* magnesium orthotellurate (Mg3TeO6) (space group P2_1/c, no. 14): DFT-r2SCAN tellurium 5s occupation number per atom 0.6, mean energy of the filled tellurium 5s states measured from the valence band edge -8.92 eV, tellurium 5p occupation number per atom 1.2, mean energy of the filled tellurium 5p states measured from the valence band edge -5.07 eV, oxygen 2p occupation number per atom 5.3, mean energy of the filled oxygen 2p states measured from the valence band edge -2.05 eV
* Nd2(XeF2)5(AsF6)6 (space group C2/m): r²SCAN+rVV10 neodymium 5d occupation number per atom 0.9, mean energy of the filled neodymium 5d states measured from the valence band edge -4.11 eV, arsenic 4s occupation number per atom 0.6, mean energy of the filled arsenic 4s states measured from the valence band edge -9.41 eV, arsenic 4p occupation number per atom 0.9, mean energy of the filled arsenic 4p states measured from the valence band edge -5.65 eV
* CuH8C10O4F6 (space group P-1, no. 2): r²SCAN+rVV10 oxygen 2p occupation number per atom 4.7, mean energy of the filled oxygen 2p states measured from the valence band edge -4.50 eV, fluorine 2p occupation number per atom 5.1, mean energy of the filled fluorine 2p states measured from the valence band edge -6.37 eV
* Sn3GaAg12 (space group P4/mmm, no. 123): DFT-r2SCAN silver 4d occupation number per atom 9.8, E_F-referenced center of mass of the occupied Ag 4d partial DOS -5.03 eV, gallium 4s occupation number per atom 1.5, E_F-referenced center of mass of the occupied Ga 4s partial DOS -6.31 eV, gallium 4p occupation number per atom 2.5, E_F-referenced center of mass of the occupied Ga 4p partial DOS -3.28 eV
* Pd7ScAs2 (space group I4/mmm, no. 139): DFT-r2SCAN scandium 3d occupation number per atom 1.6, E_F-referenced center of mass of the occupied Sc 3d partial DOS -2.88 eV, palladium 4d occupation number per atom 9.2, E_F-referenced center of mass of the occupied Pd 4d partial DOS -3.35 eV, arsenic 4s occupation number per atom 1.6, E_F-referenced center of mass of the occupied As 4s partial DOS -12.27 eV
* CdKBr2F (space group P2_1/m, no. 11): r²SCAN+rVV10 fluorine 2p occupation number per atom 5.8, mean energy of the filled fluorine 2p states measured from the valence band edge -2.04 eV
* ScTiCoIr (space group F-43m): DFT-r2SCAN iridium 5d occupation number per atom 8.0, E_F-referenced center of mass of the occupied Ir 5d partial DOS -3.55 eV
* Zn3Na2F8 (space group C2/m, no. 12): DFT-r2SCAN zinc 3d occupation number per atom 10, mean energy of the filled zinc 3d states measured from the valence band edge -2.85 eV, fluorine 2p occupation number per atom 5.8, mean energy of the filled fluorine 2p states measured from the valence band edge -2.44 eV
* SrBaOSe (space group Pca2_1, no. 29): r²SCAN+rVV10 barium 5p occupation number per atom 6.0, mean energy of the filled barium 5p states measured from the valence band edge -11.65 eV, oxygen 2p occupation number per atom 5.4, mean energy of the filled oxygen 2p states measured from the valence band edge -1.38 eV, selenium 4p occupation number per atom 5.4, mean energy of the filled selenium 4p states measured from the valence band edge -0.72 eV
* Au5Zn3 (space group Immm): DFT-r2SCAN gold 5d occupation number per atom 9.8, E_F-referenced center of mass of the occupied Au 5d partial DOS -4.92 eV, zinc 3d occupation number per atom 10, E_F-referenced center of mass of the occupied Zn 3d partial DOS -7.87 eV
* IrCo5Fe2 (space group I4/mmm, no. 139): DFT-r2SCAN iron 3d occupation number per atom 6.7, E_F-referenced center of mass of the occupied Fe 3d partial DOS -3.35 eV, cobalt 3d occupation number per atom 7.7, E_F-referenced center of mass of the occupied Co 3d partial DOS -3.04 eV, iridium 5d occupation number per atom 8.1, E_F-referenced center of mass of the occupied Ir 5d partial DOS -3.72 eV
* EuCuOSe (space group P4/nmm): DFT-r2SCAN europium 5d occupation number per atom 1.2, E_F-referenced center of mass of the occupied Eu 5d partial DOS -3.45 eV, europium 4f occupation number per atom 6.4, E_F-referenced center of mass of the occupied Eu 4f partial DOS -1.00 eV, copper 3d occupation number per atom 9.7, E_F-referenced center of mass of the occupied Cu 3d partial DOS -2.20 eV
* In4SrSe7 (space group Pmn2_1, no. 31): r²SCAN+rVV10 indium 5s occupation number per atom 1.0, mean energy of the filled indium 5s states measured from the valence band edge -5.74 eV, indium 5p occupation number per atom 1.6, selenium 4p occupation number per atom 4.6, mean energy of the filled selenium 4p states measured from the valence band edge -1.89 eV
* Cd5(PO4)3Cl (space group P63/m): DFT-r2SCAN cadmium 4d occupation number per atom 10, mean energy of the filled cadmium 4d states measured from the valence band edge -6.48 eV, phosphorus 3p occupation number per atom 1.0, mean energy of the filled phosphorus 3p states measured from the valence band edge -5.16 eV, oxygen 2p occupation number per atom 5.1, mean energy of the filled oxygen 2p states measured from the valence band edge -3.04 eV
* In4CuPd15 (space group P4/mmm, no. 123): DFT-r2SCAN indium 5p occupation number per atom 1.9, E_F-referenced center of mass of the occupied In 5p partial DOS -3.65 eV
* barium zinc divanadate (BaZnV2O7) (space group P2_1/c, no. 14): DFT-r2SCAN oxygen 2p occupation number per atom 4.9, mean energy of the filled oxygen 2p states measured from the valence band edge -2.00 eV
* MgKRbH4 (space group Cmcm, no. 63): DFT-r2SCAN rubidium 4p occupation number per atom 6.0, mean energy of the filled rubidium 4p states measured from the valence band edge -10.07 eV, potassium 3p occupation number per atom 6.0, mean energy of the filled potassium 3p states measured from the valence band edge -12.98 eV, hydrogen 1s occupation number per atom 1.6, mean energy of the filled hydrogen 1s states measured from the valence band edge -1.20 eV
* Zr2Co3Ga4 (space group Fmmm): DFT-r2SCAN zirconium 4d occupation number per atom 3.1, E_F-referenced center of mass of the occupied Zr 4d partial DOS -2.24 eV, cobalt 3d occupation number per atom 7.8, E_F-referenced center of mass of the occupied Co 3d partial DOS -1.94 eV, gallium 4s occupation number per atom 1.1, E_F-referenced center of mass of the occupied Ga 4s partial DOS -6.73 eV
* Sn6Rh4Ba (space group I-42m, no. 121): DFT-r2SCAN tin 5p occupation number per atom 2.6, E_F-referenced center of mass of the occupied Sn 5p partial DOS -3.27 eV
* Sr2Pt4CuAs3 (space group P-4m2): DFT-r2SCAN platinum 5d occupation number per atom 9.0, E_F-referenced center of mass of the occupied Pt 5d partial DOS -3.57 eV, copper 3d occupation number per atom 9.8, E_F-referenced center of mass of the occupied Cu 3d partial DOS -2.56 eV, arsenic 4s occupation number per atom 1.7, E_F-referenced center of mass of the occupied As 4s partial DOS -11.97 eV
* Al3NiHf3Si2 (space group P-62m, no. 189): DFT-r2SCAN hafnium 5d occupation number per atom 3.3, E_F-referenced center of mass of the occupied Hf 5d partial DOS -2.73 eV, nickel 3d occupation number per atom 8.9, E_F-referenced center of mass of the occupied Ni 3d partial DOS -2.63 eV, aluminum 3p occupation number per atom 2.3, E_F-referenced center of mass of the occupied Al 3p partial DOS -4.14 eV
* Sn2CuPtY (space group I-4m2, no. 119): DFT-r2SCAN yttrium 4d occupation number per atom 2.1, E_F-referenced center of mass of the occupied Y 4d partial DOS -2.15 eV, platinum 5d occupation number per atom 9.1, E_F-referenced center of mass of the occupied Pt 5d partial DOS -3.54 eV, copper 3d occupation number per atom 9.8, E_F-referenced center of mass of the occupied Cu 3d partial DOS -3.18 eV
* RbLuHgTe3 (space group Cmcm): r²SCAN+rVV10 rubidium 4p occupation number per atom 6.0, mean energy of the filled rubidium 4p states measured from the valence band edge -11.52 eV, lutetium 5d occupation number per atom 1.9, lutetium 4f occupation number per atom 14, mean energy of the filled lutetium 4f states measured from the valence band edge -5.38 eV, mercury 5d occupation number per atom 9.9
* C13H13N3O6 (space group P-1, no. 2): r²SCAN+rVV10 carbon 2p occupation number per atom 2.7, mean energy of the filled carbon 2p states measured from the valence band edge -4.38 eV, hydrogen 1s occupation number per atom 0.7, mean energy of the filled hydrogen 1s states measured from the valence band edge -4.65 eV, oxygen 2p occupation number per atom 4.4, mean energy of the filled oxygen 2p states measured from the valence band edge -3.00 eV